First-principles data

PdPtGe2S4Se2 (space group Cm)
functional: HSE06
remark: doubtful: it includes the strain energy of another functional's geometry
PtGeS$_{2}$Se–PdGeS$_{2}$Se mixing energy (C2/m endmembers as reference): -0.689 meV/atom